Computed values

## alpha-Rh2As, neutral As vacancy, As-rich regime
r2SCAN meta-GGA results
unrelaxed defect formation energy: 5.33 eV
variation of the total magnetic moment: 0.0 μB

## diamond-cubic Ge (space group Fd-3m), Sn on Ge's site next to interstitial H
HSE06 hybrid DFT results
total magnetic moment in charge state +1: 0 μB
total magnetic moment in charge state -1: 0 μB

## SnGe3Te4 (space group Pmn21), Ge vacancy, on the 4b lattice site at 0.25, 0.28, 0.48
HSE06 hybrid DFT results
remark: By its imaginary polar vibration the perfect crystal would distort at 0 K, and these numbers are for the undistorted form
charge-state transition level (0/-1) referenced to the VBM: 0.00 eV
charge-state transition level (0/-1) under the CBM: 0.74 eV
charge-state transition level (-1/-2) referenced to the VBM: 0.00 eV
charge-state transition level (-1/-2) under the CBM: 0.74 eV

## Heusler MnRh2Ge(111) slab, a half-occupied layer of Mn termination above Rh
r2SCAN meta-GGA results
perpendicular relaxation of the outermost manganese atoms away from the slab's central plane: -0.07 angstrom

## cubic diamond (C), complex of a substitutional O impurity and a substitutional Sn impurity
r2SCAN meta-GGA results
minimum computed energy of the pair at 2.52 Å relative to the pair at its shortest separation (total charge +2): 2.46 eV
minimum computed energy of the pair at 2.95 Å relative to the pair at its shortest separation (total charge +2): 2.21 eV
minimum computed energy of the pair at 3.56 Å relative to the pair at its shortest separation (total charge +2): 2.83 eV

## GaBa3O(010) slab (space group Pnma), BaGa termination above Ba
r2SCAN+rVV10 results
work function Φ: 2.5 eV

## ZnBaAsF (space group P4/nmm), As vacancy, at the defect's most favorable μ limit
r2SCAN with HSE06 band edges results
E_f(q = +3, EF = E_VBM): 0.90 eV
E_f(q = +2, EF = E_VBM): 1.12 eV
E_f(q = +1, EF = E_VBM): 0.85 eV
E_f(q = 0, EF = E_VBM): 1.82 eV
E_f(q = -1, EF = E_VBM): 2.98 eV

## MgCuBiS3(001) slab (space group P21/m), S termination above S and Mg, from the bulk band edges
HSE06 hybrid DFT results
electron affinity χ: 4.4 eV

## Ti2Sr3O5F4(001) slab (space group I4/mmm), a half-occupied layer of F termination above Sr, from the bulk band edges
HSE06 hybrid DFT results
electron affinity χ: 4.9 eV

## BS (space group R-3m)
r2SCAN+rVV10 results
exfoliation energy normalised by in-plane area: 18.0 meV/Å^2
layer exfoliation energy (ΔE_exf): 36 meV/atom
monolayer IP: 6.13 eV
monolayer electron affinity: 2.88 eV

## CeOI2 (space group R3m)
r2SCAN+rVV10 results
cell volume per atom: 27 Å3/atom

## Ga2O3 (space group Pbcn), self-trapped electron
r2SCAN meta-GGA results
remark: no self-trapped carrier was found
trapping energy E_trap: 0.00 eV

## PtZnMgO4(110) slab (space group Imma), a half-occupied layer of Zn termination above 2 O
r2SCAN meta-GGA results
perpendicular relaxation of the outermost zinc atoms away from the slab's central plane: -0.85 angstrom

## VF4(31-1) slab (space group P21/c), F (out of V2F2) termination above 2 F, F, V2F (out of V2F2) and F
r2SCAN+U+rVV10 results
surface formation energy: 0.3 J m-2

## Gd3MnAlS7 (space group P63), (12-30) surface, ending in 2 S over S
r2SCAN meta-GGA results
position of filled surface states above the valence band edge: 0.73 eV
surface LUMO depth below the bulk conduction band minimum: 0.16 eV
average surface stress (fxx + fyy)/2 (positive in tension): -0.1 N/m

## ZnNi2O5 (space group Pmmn)
r2SCAN+U+rVV10 results
exfoliation energy normalised by in-plane area: 19.9 meV/Å^2
layer exfoliation energy (ΔE_exf): 49 meV/atom
exfoliation energy of the unrelaxed monolayer: 25.0 meV/Å^2
interlayer binding energy for an energetically more favourable stacking: 46.9 meV/Å^2
density of states D(EF) of the free-standing layer: 0.32 per eV per atom